Computed values

Substitutional P on the Al site (P<sub>Al</sub>) in alpha-alumina (R-3c) (charge -4) was studied in r2SCAN, where its Bader effective charge of an individual O atom at a distance of 1.8 Å from the defect center equals -1.65 e, its Bader effective charge of an individual O atom at a distance of 2.1 Å from the defect center equals -1.62 e, its Bader effective charge of an individual Al atom at a distance of 2.2 Å from the defect center equals 2.40 e, its Bader effective charge of an individual Al atom at a distance of 2.3 Å from the defect center equals 2.46 e, its Bader effective charge of an individual Al atom at a distance of 2.5 Å from the defect center equals 2.51 e and its Bader effective charge of an individual O atom at a distance of 2.6 Å from the defect center equals -1.65 e.
The Al–Mg complex (Al<sub>Si</sub>–Mg<sub>Si</sub>) in α-quartz silica (charge -1) was studied in r2SCAN, where its Bader effective charge of an individual O atom at a distance of 1.1 Å from the defect center equals -0.80 e, its Bader effective charge of an individual O atom at a distance of 2.1 Å from the defect center equals -0.88 e, its Bader effective charge of an individual O atom at a distance of 2.2 Å from the defect center equals -1.62 e, its average Bader charge of 2 O atoms 2.4 Å from the defect center equals -1.60 e, its Bader effective charge of an individual O atom at a distance of 3.0 Å from the defect center equals -1.61 e and its Bader effective charge of an individual O atom at a distance of 3.1 Å from the defect center equals -1.59 e.
Within r2SCAN on r2SCAN+rVV10 geometries, an O atom (in CH3O; bonded to C, and to Ga of the surface) of reacted MeOH (split into CH3O (on Ga) and H (on N)) on clean (10-10) surface of GaN (coverage 1.01 per nm²) (remark: other products may be lower) is found to have a Bader charge on O in the ground state of -1.22 e, a final-state partial charge on O from Bader analysis, including the charge of the core hole of -0.70 e and an increase in the adsorbate's Bader electron population with the core hole (an overestimate of the charge transfer) of 0.26.
Within r2SCAN, the C–N complex (C<sub>O</sub>–N<sub>O</sub>) in m-hafnium oxide (charge +3, on the O site with 3 Hf at 2.04 to 2.14 Å) is found to have a Bader effective charge of an individual O atom at a distance of 3.7 Å from the defect center of -1.32 e and a Bader effective charge of an individual O atom at a distance of 3.9 Å from the defect center of -1.32 e.
An O atom (bonded to C, and to Si of the surface) of intact adsorbed HCOOH on CoSi<sub>2</sub>(111) (bare, Si-Co-Si termination) (coverage 0.91 per nm²) was studied in r2SCAN on r2SCAN+rVV10 geometries (remark: at best metastable, as a reacted form is lower), where its Bader charge on O in the ground state equals -1.34 e, its final-state partial charge on O from Bader analysis, including the charge of the core hole equals -0.83 e and its increase in the adsorbate's Bader electron population with the core hole (an overestimate of the charge transfer) equals 0.65.
Within r2SCAN on r2SCAN+rVV10 geometries, a surface O atom (bonded to 3 Ti; 2.4 Å below the surface's top heavy atom; one of 6 alike) of clean anatase TiO<sub>2</sub>(101) is found to have a Bader charge on O in the ground state of -1.13 e and a final-state partial charge on O from Bader analysis, including the charge of the core hole of -0.73 e.
Substitutional N on the O site (N<sub>O</sub>) in monoclinic HZO (HfZrO<sub>4</sub>) (Pc) (polar orthorhombic phase, Hf and Zr in alternate (001) planes, charge +1, on the O site with 2 Hf at 2.04 to 2.13 Å and 1 Zr at 2.17 Å, atom: O with 1 N at 1.54 Å, 1 Hf at 2.03 Å and 1 Zr at 2.15 Å, 1.5 Å from the defect) was studied in r2SCAN, where its ground-state Bader charge of O equals -0.93 e and its shift in the QTAIM atomic charge of O from its value in the defect-free crystal equals 0.39 e.
Within r2SCAN, O on N's site in Si2N2O (Cmc21) (charge -1) (remark: the vacancy's electrons may be shared out unevenly) is found to have a Bader effective charge of an individual O atom at a distance of 0.6 Å from the defect center of -1.65 e, a Bader effective charge of an individual Si atom at a distance of 1.4 Å from the defect center of 2.77 e, a Bader effective charge of an individual Si atom at a distance of 1.8 Å from the defect center of 3.15 e, a Bader effective charge of an individual Si atom at a distance of 2.2 Å from the defect center of 2.02 e, a Bader effective charge of an individual O atom at a distance of 2.5 Å from the defect center of -1.61 e and a Bader effective charge of an individual N atom at a distance of 2.6 Å from the defect center of -2.29 e.
A surface O atom (bonded to 2 Zr, and to Si of the adsorbate; 0.2 Å above the adsorbate-free surface's top heavy atom) beside reacted SiH2I2 (split into H2ISi (on O and Zr) and I (on Zr)) on bare monoclinic ZrO2(-111) (coverage 0.75 per nm²) was studied in r2SCAN on r2SCAN+rVV10 geometries (remark: other products may be lower), where its Bader charge on O in the ground state equals -1.52 e and its final-state partial charge on O from Bader analysis, including the charge of the core hole equals -0.90 e.
Within r2SCAN, Y on Ga's site in InGaZnO4 (P2/m) (Ga and Zn ordered in rows, charge 0) is found to have an average Bader charge of 3 O atoms 2.1 Å from the defect center of -1.33 e, a Bader effective charge of an individual O atom at a distance of 2.2 Å from the defect center of -1.35 e, a Bader effective charge of an individual O atom at a distance of 2.3 Å from the defect center of -1.35 e, a Bader effective charge of an individual Ga atom at a distance of 3.2 Å from the defect center of 1.93 e, an average Bader charge of 2 Zn atoms 3.2 Å from the defect center of 1.33 e and an average Bader charge of 4 Zn atoms 3.4 Å from the defect center of 1.32 e.
Within r2SCAN on r2SCAN+rVV10 geometries, an O atom (in O2Ru; bonded to Ru, and to Ru of the surface) of reacted RuO4 (split into O2Ru (on Ru) and 2 × O (on Ru)) on Ru(0001) (clean surface) (coverage 0.99 per nm²) (remark: other products may be lower) is found to have a Bader charge on O in the ground state of -0.80 e, a final-state partial charge on O from Bader analysis, including the charge of the core hole of -0.61 e and an increase in the adsorbate's Bader electron population with the core hole (an overestimate of the charge transfer) of 0.88.
Within r2SCAN on r2SCAN+rVV10 geometries, an O atom (bonded to C, and to Si of the surface) of intact adsorbed acetic acid on adsorbate-free Si(100) with buckled Si-Si dimers in a p(2×2) arrangement (coverage 0.85 per nm²) is found to have a Bader charge on O in the ground state of -1.34 e, a final-state partial charge on O from Bader analysis, including the charge of the core hole of -0.80 e and an increase in the adsorbate's Bader electron population with the core hole (an overestimate of the charge transfer) of 0.38.